Simulation summary

Compound, Space group, Case, Functional, Remark, Result
antiferrodistortive O3SrTi, -, "manganese-on-titanium substitution (Mn_Ti), charge 0, spin 3/2, about C1 symmetry, nucleus: Sr with 12 O at 2.67 to 2.88 Å, 3.34 Å from the atom with the most spin, mean of 6 alike", PBEsol on HSE06 geometries, some of the distortion may be the host's own; its structure isn't quite that of the measured centre; the isotropic part lacks core polarization, strontium-87 Fermi-contact hyperfine coupling -0.59 MHz; dipolar hyperfine coupling constant T of ⁸⁷Sr (A∥ = a_iso + 2T) -0.11 MHz
α-cristobalite SiO2(101) with 4.9 single silanols per nm², -, "band of the Si-O stretch of O bonded to Hf and Si (mixed with the Hf-O stretch of O bonded to Hf and Si; one mode per cell) at the reacting site after the step Hf-O-H* + ZnEt2 → Hf-O-ZnEt* + C2H6 (earlier: HfCl4 binds at O-H and loses Cl as HCl, then H2O replaces the grafted group's Cl with OH, releasing HCl (three times)), 1.6 nm² cell", PBEsol, such values missed their lab check in r2SCAN+rVV10; another conformer than in r2SCAN+rVV10; the product may have lower forms, vibrational frequency in the harmonic approximation 1015 cm⁻¹
substitutional Ce_Hf defect at the (100) 180° domain wall of Pca2_1 HfO2, -, "tetragonal component reversed, polar layers kept in register, charge 0, site (0, 0, 0) in fractional coordinates of the non-polar parent cell, 51 Å² of wall for each defect", r2SCAN on r2SCAN+rVV10 geometries, not checked against measurements, "binding energy of the defect to the domain wall, positive for attraction 0.286 eV; absolute difference in defect energy between the two domains 0.003 eV"
a-InZnO (In:Zn = 1:1), -, "In atom (with a share of the trapped electrons; neighbours O at 2.17, 2.18, 2.28, 2.31 and 2.44 Å; nearest metal In at 2.78 Å; 4.45 Å from the defect) at interstitial H (charge -1; as a hydroxyl; nearest metals In at 2.5 Å, In at 2.5 Å, In at 2.7 Å, Zn at 2.8 Å and In at 2.9 Å)", r2SCAN, "such values missed their lab check, which had only other elements; a learned potential made the glass; it may ionize in a larger cell; metals trap two of the electrons, and in HSE06 such forms are almost never as stable as charge +1", quadrupole coupling constant C_Q of ¹¹⁵In -241 MHz; EFG tensor asymmetry 0.70
baddeleyite-type HfO2, -, "interstitial tungsten (W_i), spin-polarized, total moment 0 μB at charge state +4 and 1 μB at charge state +3", HISS, the spin is unsure; an unsure charge correction; this method missed its lab check, transition level (+4/+3) above Ev 2.89 eV; transition level (+4/+3) below Ec 3.68 eV
a-InGaO (In:Ga = 2:1), -, "O atom (bonded to 2 In and 2 Ga; 2.60 Å from the defect) at an O vacancy holding one H (charge -1; as H on metal; the missing O was bonded to 3 In and 1 Ga; nearest metals In at 1.9 Å, Ga at 2.1 Å, In at 2.1 Å, In at 2.6 Å and In at 3.3 Å)", r2SCAN, "not checked against measurements; a learned potential made the glass; the structure isn't a minimum in HSE06; it may ionize in a larger cell; metals trap two of the electrons, and in HSE06 such forms are almost never as stable as charge +1; without the cell's charged background, about 0.2 eV higher per unit of positive charge; with the core hole its sign may differ", "initial-state O 1s core-level shift (CLS) from the mean O binding energy in the defect-free film 0.58 eV; O 1s BE shift (initial state only, same atom, defective minus pristine) 0.52 eV"
wurtzite gallium(III) nitride, P6₃mc, "substitutional Tc on the Ga site, charge +2, spin 1, about C3v symmetry, nucleus: Ga with 4 N at 1.92 to 2.04 Å, 3.21 Å from the atom with the most spin, mean of 3 alike", r2SCAN on HSE06 geometries, -, CQ(⁶⁹Ga) 30.7 MHz; spin density integrated over the atom's Voronoi cell 0.013 electrons
"fluorinated rutile SnO2(110), with 9.3 F per nm²", -, "reaction Sn(C2H5)3* + F* → Sn vacancy + SnF(C2H5)3(g) at a top Sn atom (originally bonded to 5 O and 1 F), 1.29 nm² cell", RPBE//r2SCAN+rVV10, not checked against measurements; a state may be metastable; sensitive to the slab's thickness, energy required for desorption of the etch product 0.44 eV